Simulation summary

Q: What does TPSS give for a platinum substitutional on silver (Pt_Ag) in monoclinic Ag2CO3 (1 in 12) (remark: doubtful: it includes the strain energy of another functional's geometry)?
A: The substitution energy E_sub is 1.28 eV.

Q: What does DFT-r2SCAN give for a platinum substitutional on silver (Pt_Ag) (13-fold site) in Ag1 Cu2 in C2/m (1 in 12)?
A: The substitution energy E_sub is -0.53 eV.

Task: estimate the DFT-r2SCAN result for an aluminum substitutional on germanium (Al_Ge) in Ge1 Pd1 Se3 in C2/m (1 in 6) (remark: doubtful: it includes the strain energy of another functional's geometry).
Answer: substitution energy E_sub -0.79 eV

Q: What does HSE06+D3(BJ) give for P substituting for Se (site 4 of 4) in Mo3ReSe8 in Imm2 (1 in 16) (remark: doubtful: it includes the strain energy of another functional's geometry)?
A: The substitution energy E_sub is -0.18 eV.

Task: estimate the DFT-PBEsol result for a cobalt substitutional on bismuth (Co_Bi) in Bi2 O6 Sr1 in P-31m (1 in 6).
Answer: substitution energy E_sub 1.09 eV

Task: estimate the MACE-MPA-0 (machine-learned potential) result for Al substituting for Co in HfFeCo4 in F-43m (1 in 16).
Answer: substitution energy E_sub -0.56 eV

Task: estimate the DFT-PBEsol result for a tin substitutional on molybdenum (Sn_Mo) in Mo1 N3 Nb1 Zr1 in P-3m1 (1 in 8).
Answer: substitution energy E_sub 3.04 eV

Q: What does DFT-HSE06 give for a tellurium substitutional on arsenic (Te_As) in As1 In6 N2 P3 in Cm (1 in 4) (remark: doubtful: it includes the strain energy of another functional's geometry)?
A: The substitution energy E_sub is -0.04 eV.

Task: estimate the DFT-r2SCAN result for Ga substituting for Zn (site 2 of 4) in Hg2Zn2S3Te in Pm (1 in 8).
Answer: substitution energy E_sub 0.92 eV

Q: What does r2SCAN+D3(BJ) give for a silicon substitutional on selenium (Si_Se) (site 3 of 4) in 6R-TaSe2 (1 in 16)?
A: The substitution energy E_sub is 2.82 eV.

Task: estimate the DFT-HSE06 result for Li substituting for Mg in Ba3Mg2Al7 in C2/m (1 in 6) (remark: doubtful).
Answer: substitution energy E_sub -0.08 eV

Task: estimate the DFT-HSE06 result for an indium substitutional on silicon (In_Si) in O7 P2 Si1 in P21/c (1 in 4) (remark: doubtful: it includes the strain energy of another functional's geometry).
Answer: substitution energy E_sub 6.25 eV

Q: What does GAM give for Fe substituting for W in D019 WIr3 in P63/mmc (1 in 6) (remark: doubtful: it includes the strain energy of another functional's geometry)?
A: The substitution energy E_sub is 0.60 eV.

Task: estimate the optPBE-vdW result for a chlorine substitutional on phosphorus (Cl_P) (6-fold site) in P2 W1 in C2/m (1 in 24) (remark: doubtful: it includes the strain energy of another functional's geometry).
Answer: substitution energy E_sub 2.09 eV

Task: estimate the MACE-MPA-0 (machine-learned potential) result for a lanthanum substitutional on calcium (La_Ca) in Ba1 Ca1 Se3 Zn1 in Cmcm (1 in 6).
Answer: substitution energy E_sub -0.30 eV

Task: estimate the DFT-PBEsol result for N substituting for O in Ti4Ni2O in Fd-3m (1 in 4).
Answer: substitution energy E_sub 1.46 eV